Calculated properties

Within HSE06 hybrid DFT, the anticotunnite Li₂O(0 1 0) surface (4.6 Å slab) is found to have a mean distance to the nearest neighbour of 1.810 Å, a distance between the film's outermost nuclei of 4.133 Å and a shortest distance between two atoms of 1.759 Å.
Within BEEF-vdW, Cd_Al in AlTaTi₂C₂ [No. 164] (Cd doping level: 25%) is found to have a density of states within about 0.4 eV of the Fermi level of 0.382 states/eV per atom.
Sc₄CS₃ [No. 65] was studied in r2SCAN meta-GGA, where its bulk modulus equals 115 GPa.
Sr2PtI [P21/m] was studied in r2SCAN+D3(BJ), where its density of states within about 0.4 eV of the Fermi level equals 0.396 states/eV per atom.
Within PET-OMat-S (machine-learned potential), Ni_Pd in Pd₂Ca₅Ge [No. 69] (1 out of 8) is found to have a substitution energy of 1.3 eV.
ZrTiN [C2/m] was studied in r2SCAN meta-GGA, where its shortest distance between two atoms equals 2.075 Å.
P_N (next to 4 Hf, 1 Mo and 1 Ti) in MoTiHf₂N₂ [No. 38] (1 out of 8) was studied in r2SCAN meta-GGA, where its substitution energy equals 3.0 eV.
Within OFR2, Mo_Au in Au₂Nb₃ [No. 139] (1 out of 10) (remark: doubtful: it includes the strain energy of another functional's geometry) is found to have a substitution energy of 1.4 eV.
Ta_Hf in HfCu₂P₂ [No. 164] (1 out of 6) was studied in HSE06 hybrid DFT, where its density of states within about 0.4 eV of the Fermi level equals 0.170 states/eV per atom.
the ordered Cd₀.₂Hg₀.₄Zn₀.₄Se(112̄0) surface [No. 160] (8.4 Å slab) was studied in SOGGA, where its ionization potential equals 5.5 eV.
ordered W₀.₄Mo₀.₆S₀.₈Se₁.₂ [No. 8] was studied in r2SCAN+D3(BJ), where its formation energy equals -0.8 eV per atom.
Within rigid-ion Morse (force field), the Al₂Sr₃O₆(1 0 1) surface [No. 139] (11.0 Å slab) is found to have a surface energy of 1.0 J/m².